Calculations on gaseous TeCl(NHtBu) (name: (tert-butylamido)chlorotellurium) with binary-encounter-Bethe (BEB) theory on G0W0 levels//ωB97X-D3(BJ) (remark: not checked against measurements) yield an electron energy at the peak of the ionization cross section of 67 eV.
Calculations on gaseous SrMe (name: methylstrontium) with binary-encounter-Bethe (BEB) theory on G0W0 levels//ωB97X-D3(BJ) (remark: not checked against measurements) yield an electron energy at the peak of the ionization cross section of 42 eV.
With binary-encounter-Bethe (BEB) theory on G0W0 levels//ωB97X-D3(BJ), we obtain for gaseous PH2(SiMe3) (name: (trimethylsilyl)phosphine) (remark: not checked against measurements) an electron energy at the peak of the ionization cross section of 64 eV.
With binary-encounter-Bethe (BEB) theory on G0W0 levels//ωB97X-D3(BJ), we obtain for gaseous GeH2(PMe3) (name: dihydrido(trimethylphosphine)germanium) (remark: not checked against measurements) an electron energy at the peak of the ionization cross section of 61 eV.
Calculations on gaseous AsH2(SiMe3) (name: (trimethylsilyl)arsine) with binary-encounter-Bethe (BEB) theory on G0W0 levels//ωB97X-D3(BJ) (remark: not checked against measurements) yield an electron energy at the peak of the ionization cross section of 64 eV.
With binary-encounter-Bethe (BEB) theory on G0W0 levels//ωB97X-D3(BJ), we obtain for gaseous AlCl(NH3) (name: amminechloroaluminium) (remark: not checked against measurements) an electron energy at the peak of the ionization cross section of 58 eV.
With binary-encounter-Bethe (BEB) theory on G0W0 levels//ωB97X-D3(BJ), we obtain for gaseous BeMe (name: methylberyllium) (remark: not checked against measurements) an electron energy at the peak of the ionization cross section of 60 eV.
With binary-encounter-Bethe (BEB) theory on G0W0 levels//ωB97X-D3(BJ), we obtain for gaseous Si(CF3)4 (name: tetrakis(trifluoromethyl)silane) (remark: not checked against measurements) an electron energy at the peak of the ionization cross section of 117 eV.
With binary-encounter-Bethe (BEB) theory on G0W0 levels//ωB97X-D3(BJ), we obtain for gaseous InH3(NHMe2) (name: (dimethylamine)trihydridoindium) (remark: not checked against measurements) an electron energy at the peak of the ionization cross section of 73 eV.
Calculations on gaseous CF3OCF3 (name: bis(trifluoromethyl) ether) with binary-encounter-Bethe (BEB) theory on G0W0 levels//ωB97X-D3(BJ) (remark: not checked against measurements) yield an electron energy at the peak of the ionization cross section of 122 eV.
With binary-encounter-Bethe (BEB) theory on G0W0 levels//ωB97X-D3(BJ), we obtain for gaseous SnCl2I (name: dichloroiodotin) (remark: not checked against measurements) an electron energy at the peak of the ionization cross section of 59 eV.
With binary-encounter-Bethe (BEB) theory on G0W0 levels//ωB97X-D3(BJ), we obtain for gaseous GaMe(SiMe3) (name: methyl(trimethylsilyl)gallium) (remark: not checked against measurements) an electron energy at the peak of the ionization cross section of 66 eV.